Within r²SCAN, an O atom (bonded to 1 In, 2 Ga and 1 Zn; 2.96 Å from the defect) at interstitial H (charge +1; as a hydroxyl; nearest metals Zn at 2.3 Å, Zn at 2.3 Å, Zn at 2.5 Å, In at 2.6 Å and In at 2.7 Å) in amorphous indium gallium zinc oxide with an atomic ratio of In:Ga:Zn = 3:1:2 (remark: such values missed their lab check; a learned potential made the glass) is found to have a ¹⁷O quadrupolar coupling constant C_Q of 1.80 MHz and an asymmetry parameter of the nuclear quadrupole interaction of 0.52.
An O atom (bonded to 1 In, 1 Ga and 2 Zn; 2.93 Å from the defect) at an O vacancy holding one H (charge +1; as H on metal; the missing O was bonded to 2 In, 1 Ga and 1 Zn; nearest metals Ga at 1.6 Å, Zn at 2.0 Å, In at 2.2 Å, In at 2.6 Å and Zn at 3.3 Å) in a-InGaZnO₄ cooled at a rate of 3 × 10¹² K/s was studied in r²SCAN (remark: such values missed their lab check; a learned potential made the glass), where its ¹⁷O quadrupolar coupling constant C_Q equals -3.77 MHz and its asymmetry parameter of the nuclear quadrupole interaction equals 0.46.
Within r²SCAN, an O atom (bonded to 2 Ga and 1 Zn; 2.93 Å from the defect) at an O vacancy (charge 0; the missing O was bonded to 2 Ga and 1 Zn; nearest metals Ga at 1.6 Å, Ga at 1.6 Å, Zn at 2.4 Å, Zn at 3.2 Å and Zn at 3.6 Å) in amorphous indium gallium zinc oxide with an atomic ratio of In:Ga:Zn = 1:1:2 (remark: such values missed their lab check; a learned potential made the glass) is found to have a ¹⁷O quadrupolar coupling constant C_Q of 4.58 MHz and an asymmetry parameter of the nuclear quadrupole interaction of 0.64.
Within HSE06 on r2SCAN geometries, an O atom (bonded to 2 In and 1 Ga; 3.06 Å from the defect) at an O vacancy holding one H (charge -1; as H on metal; the missing O was bonded to 2 In and 1 Ga; nearest metals In at 1.8 Å, In at 2.2 Å, Ga at 2.9 Å, Ga at 3.2 Å and Ga at 3.2 Å) in amorphous In-Ga oxide (In:Ga = 2:1) (remark: such values missed their lab check; a learned potential made the glass; it may ionize in a larger cell; metals trap two of the electrons, and in HSE06 such forms are almost never as stable as charge +1) is found to have a ¹⁷O quadrupolar coupling constant C_Q of 6.35 MHz.
Within HSE06 on r2SCAN geometries, an O atom (bonded to 1 In, 1 Ga and 1 Zn at 1.83 to 2.06 Å) in amorphous indium gallium zinc oxide with an atomic ratio of In:Ga:Zn = 3:1:1 (defect-free, quenched sample 3) (remark: such values missed their lab check; a learned potential made the glass) is found to have a ¹⁷O quadrupolar coupling constant C_Q of 5.90 MHz.
An O atom (bonded to 4 In; 3.65 Å from the defect) at an O vacancy (charge +2; the missing O was bonded to 4 In; nearest metals In at 2.2 Å, In at 2.4 Å, In at 2.4 Å, In at 2.4 Å and Zn at 3.6 Å) in amorphous indium gallium zinc oxide with an atomic ratio of In:Ga:Zn = 5:1:3 was studied in r²SCAN (remark: such values missed their lab check; a learned potential made the glass), where its ¹⁷O quadrupolar coupling constant C_Q equals -2.07 MHz and its asymmetry parameter of the nuclear quadrupole interaction equals 0.35.
Within r²SCAN, an O atom (bonded to 3 Ga at 1.82 to 1.89 Å) in non-crystalline In-Ga oxide of metal composition In:Ga = 1:5 (defect-free, quenched sample 1) (remark: such values missed their lab check; a learned potential made the glass) is found to have a ¹⁷O quadrupolar coupling constant C_Q of 5.28 MHz and an asymmetry parameter of the nuclear quadrupole interaction of 0.19.
Within HSE06 on r2SCAN geometries, an O atom (bonded to 3 Ga; 3.22 Å from the defect) at an O vacancy (charge +2; the missing O was bonded to 1 In, 2 Ga and 1 Zn; nearest metals Ga at 2.4 Å, Zn at 2.5 Å, In at 2.5 Å, Ga at 2.8 Å and Ga at 3.6 Å) in amorphous In-Ga-Zn oxide (In:Ga:Zn = 1:2:1) (remark: such values missed their lab check; a learned potential made the glass) is found to have a ¹⁷O quadrupolar coupling constant C_Q of 3.48 MHz.
Within r²SCAN, an O atom (bonded to 2 In and 2 Zn; 3.23 Å from the defect) at an O vacancy holding two H (charge 0; as two H on metals; the missing O was bonded to 2 In and 2 Zn; nearest metals Zn at 2.0 Å, In at 2.1 Å, In at 2.2 Å, Zn at 2.5 Å and Zn at 3.4 Å) in amorphous indium gallium zinc oxide with an atomic ratio of In:Ga:Zn = 2:1:1 (remark: such values missed their lab check; a learned potential made the glass) is found to have a ¹⁷O quadrupolar coupling constant C_Q of -3.87 MHz and an asymmetry parameter of the nuclear quadrupole interaction of 0.27.
Within LAK on r2SCAN geometries, an O atom (bonded to 4 Zn; 3.03 Å from the defect) at an O vacancy holding two H (charge +2; as one H on metal and a hydroxyl; the missing O was bonded to 1 Ga and 3 Zn; nearest metals Ga at 1.7 Å, Zn at 2.0 Å, Zn at 2.1 Å, Zn at 2.4 Å and Ga at 3.3 Å) in amorphous indium gallium zinc oxide with an atomic ratio of In:Ga:Zn = 1:3:6 (remark: such values missed their lab check; a learned potential made the glass; includes a lasting rearrangement of the glass) is found to have a ¹⁷O quadrupolar coupling constant C_Q of -2.88 MHz.
An O atom (bonded to 1 Ga and 2 Zn; 2.70 Å from the defect) at interstitial H (charge -1; as H on metal; nearest metals Zn at 1.6 Å, Zn at 1.7 Å, Zn at 2.4 Å, Zn at 2.8 Å and Ga at 3.5 Å) in non-crystalline Ga-Zn oxide of metal composition Ga:Zn = 2:1 was studied in LAK on r2SCAN geometries (remark: such values missed their lab check; a learned potential made the glass; usually not the lowest form at this charge; includes a lasting rearrangement of the glass; the sign means little, as η is near 1), where its ¹⁷O quadrupolar coupling constant C_Q equals -3.28 MHz.
Within HSE06 on r2SCAN geometries, an O atom (bonded to 3 Ga; 2.15 Å from the defect) at an O vacancy (charge 0; the missing O was bonded to 3 Ga; nearest metals Ga at 1.3 Å, Ga at 1.7 Å, Ga at 2.4 Å, Ga at 3.3 Å and Ga at 3.7 Å) in Ga₂O₃ (amorphous) (remark: such values missed their lab check; a learned potential made the glass) is found to have a ¹⁷O quadrupolar coupling constant C_Q of 6.30 MHz.
An O atom (bonded to 4 In; 3.96 Å from the defect) at an O vacancy (charge 0; the missing O was bonded to 4 In; nearest metals In at 2.0 Å, In at 2.0 Å, In at 2.4 Å, In at 2.7 Å and In at 4.0 Å) in In₂O₃ (amorphous) was studied in r²SCAN (remark: such values missed their lab check; a learned potential made the glass; it may ionize in a larger cell), where its ¹⁷O quadrupolar coupling constant C_Q equals -2.41 MHz and its asymmetry parameter of the nuclear quadrupole interaction equals 0.50.
An O atom (bonded to 2 In and 1 Zn at 1.87 to 2.17 Å) in non-crystalline In-Zn oxide of metal composition In:Zn = 2:1 (defect-free, quenched sample 1) was studied in r²SCAN (remark: such values missed their lab check; a learned potential made the glass), where its ¹⁷O quadrupolar coupling constant C_Q equals 5.19 MHz and its asymmetry parameter of the nuclear quadrupole interaction equals 0.53.
An O atom (bonded to 4 Zn; 2.77 Å from the defect) at interstitial H (charge -1; as a hydroxyl; nearest metals Zn at 2.4 Å, Zn at 2.5 Å, Zn at 2.5 Å, Zn at 2.6 Å and Zn at 2.7 Å) in non-crystalline In-Zn oxide of metal composition In:Zn = 1:5 was studied in r²SCAN (remark: such values missed their lab check; a learned potential made the glass; metals trap two of the electrons, and in HSE06 such forms are almost never as stable as charge +1; includes a lasting rearrangement of the glass), where its ¹⁷O quadrupolar coupling constant C_Q equals 1.89 MHz and its asymmetry parameter of the nuclear quadrupole interaction equals 0.63.
Within r²SCAN, an O atom (bonded to 2 Ga and 1 Zn; 3.78 Å from the defect) at interstitial H (charge -1; as a hydroxyl; nearest metals Zn at 2.4 Å, Ga at 2.4 Å, Ga at 2.9 Å, Ga at 3.1 Å and Ga at 3.6 Å) in non-crystalline Ga-Zn oxide of metal composition Ga:Zn = 5:1 (remark: such values missed their lab check; a learned potential made the glass; metals trap two of the electrons, and in HSE06 such forms are almost never as stable as charge +1; includes a lasting rearrangement of the glass; the sign means little, as η is near 1) is found to have a ¹⁷O quadrupolar coupling constant C_Q of 5.03 MHz and an asymmetry parameter of the nuclear quadrupole interaction of 0.98.